DFT results

PBEsol run on TiCoNiZn [I-4m2], point defect Ir_Co, 1 in 8 finished: density of electronic states g(E) within roughly 0.4 eV on either side of the Fermi level = 0.530 states/eV per atom
rVV10 run on Hf5S6Se2Te2 [Cm], Lu substituting for Hf (next to 4 S, 1 Se and 1 Te), 1 in 10 (remark: doubtful: it relaxed to a cell whose proportions differ from the given one's by over 8%) finished: density of electronic states g(E) within roughly 0.4 eV on either side of the Fermi level = 0.115 states/eV per atom
LDA run on ScNi5 [P6/mmm] finished: density of electronic states g(E) within roughly 0.4 eV on either side of the Fermi level = 1.131 states/eV per atom, maximum atom-resolved spin moment = 0.001 Bohr magnetons
r2SCAN+SOC run on TiPd3 [I4/mmm], neutral Pd vacancy (site 1 of 2), 32-atom cell finished: density of electronic states g(E) within roughly 0.4 eV on either side of the Fermi level = 0.588 states/eV per atom
r2SCAN run on Ni3S4 [I4_1/amd] finished: density of electronic states g(E) within roughly 0.4 eV on either side of the Fermi level = 0.586 states/eV per atom
LDA run on Ti2Ag [I4/mmm], Pd substituting for Ag, 1 in 9 finished: density of electronic states g(E) within roughly 0.4 eV on either side of the Fermi level = 0.829 states/eV per atom
HSE06 run on NbCo4Ag [F-43m], point defect Co_Ag[0], 24-atom cell (remark: doubtful: the cells may be in different spin or electronic states, so their differences needn't come from the stated change) finished: density of electronic states g(E) within roughly 0.4 eV on either side of the Fermi level = 0.404 states/eV per atom, DOS spin polarization near EF = -19.75 %
r2SCAN+SOC run on SnGe3Si10 [R3m], point defect P_Si (site 7 of 10), 1 in 30 finished: density of electronic states g(E) within roughly 0.4 eV on either side of the Fermi level = 0.135 states/eV per atom
BEEF-vdW run on Au3Ag2In3 [P6_3/mcm], point defect Ni_Ag, 1 in 8 finished: density of electronic states g(E) within roughly 0.4 eV on either side of the Fermi level = 0.322 states/eV per atom
PBEsol run on Ta3Si5C8 [P3m1], Nb substituting for Ta (site 1 of 3), 11.1% Nb finished: density of electronic states g(E) within roughly 0.4 eV on either side of the Fermi level = 0.317 states/eV per atom
r2SCAN run on SrCa2YPt [P4/mmm], point defect Vac_Y[0], 30-atom cell finished: density of electronic states g(E) within roughly 0.4 eV on either side of the Fermi level = 0.820 states/eV per atom
r2SCAN run on ZnV2O4 [I41/amd], K substituting for V, 1 in 8 (remark: not the ground state) finished: density of electronic states g(E) within roughly 0.4 eV on either side of the Fermi level = 0.296 states/eV per atom, DOS spin polarization near EF = 99.98 %, net spin magnetic moment per cell = 12 Bohr magnetons, maximum atom-resolved spin moment = 1.604 Bohr magnetons